Calculated properties

β-zirconium monosilicide, Ti at the Zr position, site fraction 1/12 by DFT (PBEsol) -> density of states N(E) averaged over approximately E_F ± 0.4 eV 0.351 states/eV per atom